Calculations on rhombohedral Co1 O2 Pt1 in R3̄m, rhombohedral (uniaxial strain ∥ [112̄0]: -3%) with PET-OMat-S (machine-learned potential) yield an elastic strain energy of 8.400 meV/atom and a uniaxial normal stress (compression negative) of -8.633 GPa.
With PBEsol, we obtain for Hf3SiO8 in P2/m a minimum first-shell distance around O of 1.723 Å and a longest O–X distance (X = first-shell neighbor) of 2.104 Å.
Calculations on orthorhombic Ba1 Ca1 O6 Zr2 in Pmm2, orthorhombic (in the unit cell of BaSrZr₂O₆) with HSE06@PBE yield a calculated min. direct gap of 5.454 eV.
With r2SCAN, we obtain for a 2D form of S5 Se1 Sn3 (remark: doubtful) an ionisation energy of 6.76 eV.